| Crystal | Space group | System | Method | Remark | Result |
|---|---|---|---|---|---|
| clean Mo(110) | - | C atom (bonded to H, 2 C and Mg; one of 2 alike) of intact adsorbed MgCp2, coverage 0.89 per nm² | r²SCAN ΔSCF on r²SCAN+rVV10 geometries | its lab check passed, but had no case like this; partly dissociated, with a bond stretched by over 18% | E_B(C 1s) (E_F = 0, calibrated to one experimental line) 284.24 eV |
| gaseous Ru(OAc)3⁻ | - | singlet, anion of: tris(acetato)ruthenium | r²SCAN-D4//ωB97X-D3(BJ) | - | electronic energy of the triplet state with respect to the singlet state 0.29 eV |
| α-quartz SiO2 | - | P at the O position, charge 0, spin 1/2, about C1 symmetry, nucleus: O with 2 Si at 1.61 Å, 3.08 Å from the atom with the most spin | r²SCAN on HSE06 geometries | in a test radical the isotropic part was over 25% off the all-electron value | ¹⁷O Fermi contact term -15.2 MHz; ¹⁷O anisotropic HFCC A_aniso (A∥ = A_iso + 2A_aniso) -3.05 MHz |
| ferroelectric LiTaO3 | R3c | Ge on Ta's site, with the pure elements as reservoirs | HSE06 | a hybrid suits this metal reservoir poorly; not checked against measurements | defect formation energy E^f for a mid-gap Fermi level 5.78 eV; most stable charge state with the Fermi level at midgap -1 e; formation energy in the -1 charge state with the Fermi level at the valence band maximum 8.52 eV |
| gaseous Ni(CO)2(PF3) | - | name: dicarbonyl(trifluorophosphine)nickel | ωB97M-V//ωB97X-D3(BJ) | - | C 2p weight in the excess-electron MO of the relaxed anion 46 %; P 3p weight in the excess-electron MO of the relaxed anion 19 %; O 2p weight in the excess-electron MO of the relaxed anion 17 %; fraction of the relaxed anion's excess-electron orbital outside the occupied free-atom shells 14 %; root-mean-square radius of the excess electron's orbital at the optimized anion geometry 2.3 Å |
| Mo on Se's site beside a vacancy of Se across the layer in free-standing monolayer 2H-MoSe2 | - | - | HSE06 | such values missed their lab check | (+1/0) level relative to the valence band maximum 0.42 eV; (+1/0) level's depth below the conduction band minimum 1.56 eV; vacuum-aligned ε(+1/0) -5.30 eV; (0/-1) level relative to the valence band maximum 1.50 eV; (0/-1) level's depth below the conduction band minimum 0.48 eV; vacuum-aligned ε(0/-1) -4.23 eV |
| substitutional chlorine impurity (Cl_O) in low-density (5.24 g cm⁻³) amorphous InGaZnO4 | - | at an O site originally bonded to Zn at 1.99 Å, Zn at 2.00 Å, In at 2.05 Å, In at 2.16 Å, Fermi level at the conduction band minimum, against ½Cl2 and ½O2 | HSE06 (relaxed in HSE06) | a learned potential made the glass; not checked against measurements; one site in one model; the ion has left its site, so it's more like an interstitial near a neutral vacancy | defect formation energy, q = -1 2.66 eV |
| zinc-blende InP | F-43m | W on In's site, charge +1, 2 unpaired electrons, no free-carrier scattering, 1e20 defects/cm³ | r²SCAN + T-matrix and Boltzmann transport | this method missed its lab check on dopants that give free carriers; the defect's scattering is probably a little low; leaves out scattering by the defect's spin or reorientation | lattice thermal conductivity κ_L at 300 K for a boundary mean free path of 20 nm 4.15 W m⁻¹ K⁻¹; lattice thermal conductivity κ_L at 300 K for a boundary mean free path of 100 nm 10.0 W m⁻¹ K⁻¹; lattice thermal conductivity κ_L at 300 K for a boundary mean free path of 1000 nm 21.7 W m⁻¹ K⁻¹ |
| α-Al2O3 | R-3c | As at the Al position, charge -3, spin 1/2, about C1 symmetry, nucleus: O with 4 Al at 1.82 to 2.02 Å, 2.82 Å from the atom with the most spin | r²SCAN on HSE06 geometries | this charge is never the stable one; in a test radical the isotropic part was over 25% off the all-electron value | ¹⁷O Fermi contact term -31.6 MHz; ¹⁷O anisotropic HFCC A_aniso (A∥ = A_iso + 2A_aniso) -5.36 MHz |
| Si(111), with one H on each top Si atom | - | etch step (*Si)GeBr3 + HF(g) → *SiH + GeBr3F(g) (HF breaking the last Ge-Si back bond), 1.15 nm² cell | transition-state theory on rev-vdW-DF2//r²SCAN+rVV10 | r2SCAN+rVV10 missed its lab check on barriers; a lower path may exist | log10(rate/s⁻¹) per free site, from the gas at 1 Torr and 25 °C -29.3; log10(rate/s⁻¹) per free site, from the gas at 1 Torr and 250 °C -15.5; log10(rate/s⁻¹) per free site, from the gas at 1 Torr and 600 °C -8.1; log10 of the surface reaction rate constant in s⁻¹ at 25 °C, from the adsorbed state -23.9; log10 of the surface reaction rate constant in s⁻¹ at 250 °C, from the adsorbed state -8.7 |
| a-HfO2 with 6.7 F/nm² | - | reaction BuSH → SBu* + H* (by S-H scission; BuSH = butanethiol), 1.19 nm² cell | ωB97M-V//r²SCAN+rVV10 | not checked against measurements; one patch of a glass that a learned potential made; the slab has a lower form | reaction energy with the products still adsorbed, referenced to the separated reactants -0.54 eV |
| amorphous Si2N2O slab bearing NH2 (1.7 nm⁻²), OH (3.4 nm⁻²) and NH (3.4 nm⁻²) | - | reaction O-H* + GeCl4 → O-GeCl3* + HCl, 1.18 nm² cell | r²SCAN+rVV10 | not checked against measurements; its edge-sharing tetrahedra may be unusually reactive; one patch of a glass that a learned potential made; the slab has a lower form | E(separated products) − E(separated reactants) -0.11 eV |